DFT results

- rhombohedral K₄CdBr₆ (R3̄c, #167), neutral K interstitial (Kᵢ), 44-atom supercell: r²SCAN net spin magnetization integrated over the cell 1 Bohr magnetons, highest spin moment of any atom 0.436 Bohr magnetons
- double perovskite Sr₂AlNbO₆, Mo on the Al site (Mo_Al), 1 out of 4: r2SCAN+D3(BJ)-ATM net spin magnetization integrated over the cell 3 Bohr magnetons, highest spin moment of any atom 1.504 Bohr magnetons
- FeAsO4 (Pmn21), Pb substituting for Fe, 1 in 4: PBEsol (remark: not the ground state) net spin magnetization integrated over the cell 14 Bohr magnetons, highest spin moment of any atom 3.855 Bohr magnetons
- orthorhombic CrF₅ (Pbcm, #57), vanadium on the Cr site, 1 out of 4: rVV10 net spin magnetization integrated over the cell 3 Bohr magnetons, highest spin moment of any atom 0.819 Bohr magnetons